DFT results

At the DD-PBE0 on HSE06 geometries level, Ir_{Al} in sapphire (alumina) (charge +3, spin 3/2, about C3 symmetry, nucleus: Al with 6 O at 1.78 to 2.15 Å, 2.79 Å from the atom with the most spin) (remark: the isotropic part lacks core polarization) shows an a_iso(²⁷Al) of -1.71 MHz and an axial part b of the aluminum-27 hyperfine interaction (A∥ = A_iso + 2b) of 0.70 MHz.
At the PBEsol on HSE06 geometries level, Zn_{Al} in aluminum nitride (AlN) (charge +1, spin 1, about Cs symmetry, nucleus: Al with 4 N at 1.87 to 1.90 Å, 1.9 Å from the atom with the most spin, mean of 2 alike) (remark: the isotropic part lacks core polarization) shows an a_iso(²⁷Al) of -8.60 MHz and an axial part b of the aluminum-27 hyperfine interaction (A∥ = A_iso + 2b) of 0.41 MHz.